{"formula": "(010) orthorhombic SnPb4Se2Te3 surface", "sg": "Imm2", "case": "film thickness 6.3 Å", "xc": "PBEsol", "ionization potential (IP) [eV]": 4.23}
{"formula": "(11-20) hexagonal CuAuV4C2 surface", "sg": "P-6m2", "case": "film thickness 5.8 Å", "xc": "HSE06", "remark": "doubtful: it includes the strain energy of another functional's geometry", "specific surface energy [J m-2]": 2.54}
{"formula": "hexagonal SnRhU", "sg": "P-62m", "case": "neutral Rh monovacancy (next to 3 Sn and 6 U), relative to the pure elements, supercell of 27 atoms", "xc": "PBEsol", "formation energy [eV]": 2.35}
{"formula": "Bi5SbS4Te5", "sg": "Cm", "case": "sheet, 1 layer", "xc": "r2SCAN", "calculated minimum direct band gap [eV]": 1.452}
{"formula": "(101) tetragonal ZnMo2Ti3 surface", "sg": "P4/mmm", "case": "film thickness 12.0 Å", "xc": "PBEsol", "remark": "doubtful: the average over energy may be far from the value at the Fermi level itself, and can even change the other way", "DOS near EF (about ±0.2 eV) [states/eV per atom]": 1.089}
{"formula": "famatinite (Cu3SbS4)", "case": "Ge substitutional on S, 1-in-16 replacement", "xc": "PBEsol", "substitution energy E_sub [eV]": 1.29}
{"formula": "tetragonal Cr2WV", "sg": "P4/mmm", "xc": "HSE06", "DOS near EF (about ±0.4 eV) [states/eV per atom]": 0.495}
{"formula": "(101) tetragonal Co4Fe3 surface", "sg": "I4/mmm", "case": "film thickness 8.3 Å", "xc": "PBEsol", "workfunction [eV]": 4.31}
{"formula": "CaRh2GaGe", "sg": "I4mm", "case": "Zn substituting for Ga, 1 in 5", "xc": "r2SCAN+SOC", "DOS near EF (about ±0.4 eV) [states/eV per atom]": 0.397}
{"formula": "tetragonal Zn4Zr5Sc", "sg": "P4/mmm", "case": "Hg substitutional on Zn (site 1 of 2), 1-in-16 replacement", "xc": "PBEsol", "remark": "doubtful: it relaxed to a cell whose proportions differ from the given one's by over 8%", "substitution energy E_sub [eV]": 0.01}
{"formula": "(110) tetragonal ZnScY2 surface", "sg": "P4mm", "case": "film thickness 7.3 Å", "xc": "r2SCAN", "calculated band-gap energy [eV]": 0.00}
{"formula": "tetragonal BiCuBa", "sg": "I41md", "xc": "MACE-MPA-0 (machine-learned potential)", "remark": "without LO-TO splitting", "highest Γ-point phonon frequency [1/cm]": 124}
{"formula": "triclinic Pb7Se2Te5", "sg": "P-1", "case": "Sb substitutional on Pb (site 1 of 4), 1-in-14 replacement", "xc": "r2SCAN+SOC", "remark": "doubtful: it includes the strain energy of another functional's geometry", "substitution energy E_sub [eV]": 1.11}
{"formula": "hexagonal BiIn2Ni6Sb", "sg": "P-6m2", "xc": "MS0", "DOS near EF (about ±0.4 eV) [states/eV per atom]": 0.557}
{"formula": "monoclinic TaTiO4", "sg": "P21/c", "case": "neutral Ti monovacancy, periodic cell with 36 atoms", "xc": "r2SCAN", "avg. 1NN radial relaxation around the defect (+ outward, − inward) [angstrom]": 0.155, "max. displacement of host atoms [angstrom]": 0.219}
{"formula": "hexagonal Ta4ZrC3", "sg": "P63/mmc", "case": "Ge substitutional on C (site 1 of 2), with 5.56% germanium", "xc": "r2SCAN", "lattice parameter a [angstrom]": 3.165, "c-axis length [angstrom]": 25.79, "mean dopant–neighbour distance over the 6 closest atoms [angstrom]": 2.433, "relative change in mean atomic volume [%]": 2.047}
{"formula": "Zr3Co2Cu3", "sg": "P31m", "case": "neutral Zr vacancy, 24-atom cell", "xc": "r2SCAN", "avg. 1NN radial relaxation around the defect (+ outward, − inward) [angstrom]": -0.016, "max. displacement of host atoms [angstrom]": 0.309}
{"formula": "rhombohedral Pd3Mg2Si", "sg": "R-3m", "case": "Bi substitutional on Si, 1-in-4 replacement", "xc": "PET-OMat-S (machine-learned potential)", "substitution energy E_sub [eV]": 1.81}
{"formula": "AlRhFeHf", "case": "(110) slab, ca. 9 Å thick", "xc": "MS-B86bl", "remark": "doubtful", "workfunction [eV]": 4.20}
{"formula": "OsAl2", "sg": "I4/mmm", "case": "(100) surface, 9.5 Å film", "xc": "HSE12", "calculated band-gap energy [eV]": 0.00}
{"formula": "C15 Ir2Tm", "xc": "MS-B86bl", "DOS near EF (about ±0.4 eV) [states/eV per atom]": 2.068, "spin polarization P close to the Fermi level [%]": -63.94, "largest single-site spin moment (m_max) [Bohr magnetons]": 1.568}
{"formula": "double perovskite InBa2SbO6", "case": "P substitutional on Sb, 1-in-4 replacement", "xc": "SCAN+rVV10", "calculated maximum bandgap in the neighbourhood of the Fermi energy [eV]": 1.032, "calculated E_LUMO − E_HOMO [eV]": 1.032}
{"formula": "tetragonal WMnCu6Se8", "sg": "P-4m2", "case": "neutral native Se interstitial, relative to the pure elements, supercell of 32 atoms", "xc": "PBEsol", "formation energy [eV]": 1.25}
{"formula": "tetragonal SnAg2Pd9", "sg": "P4/mmm", "case": "In substitutional on Sn, 1-in-4 replacement", "xc": "r2SCAN", "lattice parameter a [angstrom]": 4.012, "c-axis length [angstrom]": 11.64, "mean dopant–neighbour distance over the 12 closest atoms [angstrom]": 2.810, "relative change in mean atomic volume [%]": -0.045}